When the reaction C-H* + RuO4 → C-(RuO4·H)* at a full inhibitor layer of HCOOH (bound by HCOOH + OH* → CHO2* + H2O; 1.4 per nm²), less one molecule per cell, on methylated amorphous SiO2 (a model of SiOCH), with 2.8 Si-CH3 and 1.4 OH per nm² (1.45 nm² cell, gas at 10 Pa) is calculated with transition-state theory on r²SCAN+rVV10 (remark: not checked against measurements; one patch of a glass that a learned potential made; the slab may have a lower form; with estimated vibrations), the log10 of the frequency factor for reaction of the adsorbed molecule in s⁻¹ at 250 °C is 11.4 and the log10 of the rate constant from the adsorbed state in s⁻¹ at 250 °C is -0.5. When the reaction [S]* + SiH2(NEt2)2 → NEt2* + [S]SiH2(NEt2) (SiH2(NEt2)2 = bis(diethylamino)silane) at a full inhibitor layer of butanethiol (bound by BuSH → C4H9* + S* + ½ H2; 2.7 per nm²) on bare W(110) slab (in-plane cell area 1.48 nm², pressure of the gas 10 Pa) is calculated with transition-state theory on r²SCAN+rVV10 (remark: not checked against measurements; from a constrained structure, not a true saddle; with estimated vibrations), the log10 of the frequency factor for reaction of the adsorbed molecule in s⁻¹ at 250 °C is 11.3 and the log10 of the rate constant from the adsorbed state in s⁻¹ at 250 °C is -19.6. We ran transition-state theory on r²SCAN+rVV10 on the reaction Mo(cht)(CO)2* + H2 → MoH(cht)(CO)2* + H* (with that H on an atom that held the fragment) on noncrystalline Si₃N₄ having NH₂ at 4.3 per nm² and NH at 4.3 per nm², plus the surface species produced by Mo(cht)(CO)₃ → Mo(cht)(CO)₂* + CO (in-plane cell area 1.16 nm², pressure of the gas 10 Pa) (remark: not checked against measurements; a lower path may exist; its edge-sharing tetrahedra may be unusually reactive; one patch of a glass that a learned potential made; the adsorbed and transition states count from slightly different forms of the surface; the reference surface relaxed to a lower form; the slab has a lower form; with estimated vibrations) and found that its log10 of the frequency factor for reaction of the adsorbed molecule in s⁻¹ at 250 °C is 11.5 and its log10 of the rate constant from the adsorbed state in s⁻¹ at 250 °C is 1.5. When the reaction Mo(CO)6 → Mo(CO)5* + CO at a full inhibitor layer of methanesulfonic acid (bound by MeSO3H + OH* → CH3SO3* + H2O; 3.6 per nm²), less one molecule per cell, on amorphous Al₂O₃ surface with an OH density of 7.2 nm⁻² (in-plane cell area 1.11 nm², pressure of the gas 10 Pa) is calculated with transition-state theory on r²SCAN+rVV10 (remark: not checked against measurements; from a constrained structure, not a true saddle; one patch of a glass that a learned potential made; the slab has a lower form; with estimated vibrations), the log10 of the frequency factor for reaction of the adsorbed molecule in s⁻¹ at 250 °C is 12.9 and the log10 of the rate constant from the adsorbed state in s⁻¹ at 250 °C is -4.9. When the reaction [C2F3O2]* + Hf(NMe2)4 → NMe2* + [C2F3O2]Hf(NMe2)3* (Hf(NMe2)4 = tetrakis(dimethylamido)hafnium) at a full inhibitor layer of CF3COOH (bound by CF3COOH → C2O2F3* + ½ H2; 6.3 per nm²) on bare Ru(0001) slab (in-plane cell area 1.57 nm², pressure of the gas 10 Pa) is calculated with transition-state theory on r²SCAN+rVV10 (remark: not checked against measurements; from a constrained structure, not a true saddle; its electronic state is in doubt; the adsorbed precursor is ionized, so this holds only at about one per cell; with estimated vibrations), the log10 of the frequency factor for reaction of the adsorbed molecule in s⁻¹ at 250 °C is 8.6 and the log10 of the rate constant from the adsorbed state in s⁻¹ at 250 °C is -45.2. We ran transition-state theory on r²SCAN+rVV10 on the reaction Ru(PhEt)(Et-chd) → Ru(PhEt)* + Et-chd* (Ru(PhEt)(Et-chd) = (1-ethyl-1,4-cyclohexadiene)(ethylbenzene)ruthenium) at a full inhibitor layer of acetylacetone (enol) (bound by Hacac → C5H7O2* + ½ H2; 3.4 per nm²) on clean TiN(100) (in-plane cell area 1.78 nm², pressure of the gas 10 Pa) (remark: not checked against measurements; a surface atom is drawn up, over an unknown barrier; from a constrained structure, not a true saddle; its electronic state is in doubt; with estimated vibrations) and found that its log10 of the frequency factor for reaction of the adsorbed molecule in s⁻¹ at 250 °C is 13.9 and its log10 of the rate constant from the adsorbed state in s⁻¹ at 250 °C is -52.0.